Computed values

HSE06-D3(BJ)//r2SCAN+rVV10 run on low-cristobalite SiO₂(101) carrying 4.9 single silanol (≡Si–OH) sites per nm², etch step (*O)3SiF + HF(g) + MeOH(g) → (*O)2SiF2 + *OH + CH3OH(g) (HF breaking the Si-O back bond, with MeOH as the proton's relay), 1.63 nm² cell (remark: not checked against measurements) finished: co-adsorption energy of both molecules before reaction (negative if bound) = -1.43 eV, reaction energy (from the separated reactants to the separated products) = 0.24 eV, reaction energy (from the separated reactants to the separated products, at the best site found) = -0.32 eV, reaction energy (from the separated reactants to the adsorbed products, before desorption) = -0.36 eV